DFT results

Formula	Space group	System	Method	Remark	Surface energy [J/m²]
ordered NbNiGe<sub>0.5</sub>Si<sub>0.5</sub>(010) surface	Pmc2<sub>1</sub>, orthorhombic	21.3 Å slab	HSE12	doubtful: it includes the strain energy of another functional's geometry	2.71
HfGeO4	P-421m	(100) surface, 4.6 Å film	HSE	-	1.05
SrLa2Cu6	P6/mmm	(10-10) surface, 12.8 Å film	r²SCAN	-	1.21
Ti<sub>4</sub>FeNi(100) surface	Cmmm, orthorhombic	8.4 Å slab	GGA-PBEsol	-	2.10